{"compound": "monoclinic ZnCdV2O7", "space_group": "C2", "method": "PBEsol", "formation energy per atom [eV atom⁻¹]": -2.0}
{"compound": "VPtGa", "space_group": "I4mm", "method": "HSE06", "remark": "doubtful: it includes the strain energy of another functional's geometry", "formation energy per atom [eV atom⁻¹]": -0.6}
{"compound": "monoclinic ordered PbS0.2Te0.8", "space_group": "C2/m", "method": "HSE06", "formation energy per atom [eV atom⁻¹]": -0.5}
{"compound": "monoclinic KAg3Te2", "space_group": "C2/m", "method": "TM", "remark": "doubtful: it includes the strain energy of another functional's geometry", "formation energy per atom [eV atom⁻¹]": -0.4}